Simulation summary

When rhombohedral Ti₂NbCo₆Ni₃ (No. 160) is calculated with DFT-PBEsol, the energy of formation is -0.3 eV/atom.
We ran PET-MAD-S 1.6 (machine-learned potential) on TaMoSi2 (R-3m) and found that its energy of formation is 0.1 eV/atom.
We ran BEEF-vdW on Mg4GaPb (Fd-3m) (remark: doubtful: it includes the strain energy of another functional's geometry) and found that its energy of formation is 0.0 eV/atom.
When rhombohedral SnZn₄Te₅ (No. 166) is calculated with DFT-r2SCAN, the energy of formation is -0.2 eV/atom.
We ran DFT (LDA) on orthorhombic Tl₂Cu₂STe (No. 38) and found that its energy of formation is -0.1 eV/atom.
When tetragonal LaCoAuGa₂ (No. 129) is calculated with DFT-PBEsol, the energy of formation is -0.5 eV/atom.
We ran vdW-DF-cx on Mn4Fe2AlGa (Pmmm) (remark: doubtful: it includes the strain energy of another functional's geometry) and found that its energy of formation is 0.0 eV/atom.
We ran DFT (LDA) on tetragonal LaRuCoSi₂ (No. 119) and found that its energy of formation is -0.8 eV/atom.
We ran MS-PBEl on rhombohedral PdBiSn (No. 160) (remark: doubtful: it includes the strain energy of another functional's geometry) and found that its energy of formation is -0.2 eV/atom.
When trigonal TiW₃Si₂C₆ (No. 156) is calculated with DFT-PBEsol, the energy of formation is 0.3 eV/atom.
We ran DFT-PBEsol on tetragonal In₂Cu₂BiSb (No. 115) and found that its energy of formation is 0.0 eV/atom.
We ran DFT-HSE06 on tetragonal ZnWO₄ (No. 88) and found that its energy of formation is -1.8 eV/atom. Experimentally, ZnWO4 (P2/c) has a formation enthalpy of -1235 kJ/mol (298 K).
When orthorhombic ZnHg₂S₂Se (No. 36) is calculated with DFT-HSE06, the energy of formation is -0.5 eV/atom.
When Ir2CuZn5 (I4/mmm) is calculated with vdW-DF3-opt1 (remark: doubtful: it includes the strain energy of another functional's geometry), the energy of formation is -0.2 eV/atom.
We ran RPA@r2SCAN on hexagonal TaP (No. 187) and found that its energy of formation is -1.0 eV/atom.
When hexagonal Zr₂PtPdGa₂ (No. 187) is calculated with DFT (LDA) (remark: doubtful: it includes the strain energy of another functional's geometry), the energy of formation is -0.9 eV/atom.
When tetragonal Fe₄IrGa₅ (No. 123) is calculated with PET-OMat-S (machine-learned potential), the energy of formation is -0.1 eV/atom.
When triclinic C₁₆H₄Cl₄Bi₄ (No. 2) is calculated with DFT-r2SCAN (remark: doubtful: it includes the strain energy of another functional's geometry), the energy of formation is 0.3 eV/atom.
We ran SCAN on monoclinic Li₂CdGeS₃Se (No. 8) (remark: doubtful: it includes the strain energy of another functional's geometry) and found that its energy of formation is -1.0 eV/atom.
When trigonal Hf₃ScBi₂As₂ (No. 156) is calculated with DFT-PBEsol, the energy of formation is -0.8 eV/atom.
We ran DFT-r2SCAN on orthorhombic Ta₃W₃Cr₂ (No. 71) and found that its energy of formation is 0.1 eV/atom.
We ran DFT-r2SCAN on orthorhombic YGeNO₂ (No. 74) and found that its energy of formation is -2.0 eV/atom.
We ran DFT-r2SCAN on Fe6PtPd (Cm) (remark: doubtful: it relaxed to a cell whose proportions differ from the given one's by over 8%) and found that its energy of formation is -0.1 eV/atom.
When hexagonal V₃Nb₃Ge₂Si (No. 189) is calculated with DFT (LDA) (remark: doubtful), the energy of formation is -0.5 eV/atom.